Calculated properties

Q: What does the study of adsorption in BEEF-vdW (on RPBE's structures) give for the (10$\bar{1}$) surface plane of Sc$_{6}$Sb$_{5}$Se (C2/m)?
A: The standard deviation of the oxygen adsorption energy over the BEEF-vdW ensemble is 0.34 eV.

Task: estimate the the study of adsorption in BEEF-vdW (on RPBE's structures) result for the (001) surface plane of Pt$_{2}$Ge (I4/mmm).
Answer: standard deviation of the oxygen adsorption energy over the BEEF-vdW ensemble 0.15 eV, BEEF-vdW uncertainty in the adsorption energy of CO 0.19 eV and σ$_{BEEF}$-vdW(ΔE$_{ads}$(O) − ΔE$_{ads}$(CO)) 0.29 eV

Task: estimate the the study of adsorption in BEEF-vdW (on RPBE's structures) result for the (011) surface plane of Sc$_{4}$Si$_{2}$N (Immm) (slab: large).
Answer: standard deviation of the oxygen adsorption energy over the BEEF-vdW ensemble 0.41 eV

Task: estimate the the study of adsorption in BEEF-vdW (on RPBE's structures) result for the (104) surface plane of Fe$_{5}$Ni$_{3}$ (P4/mmm) (slab: large).
Answer: standard deviation of the oxygen adsorption energy over the BEEF-vdW ensemble 0.21 eV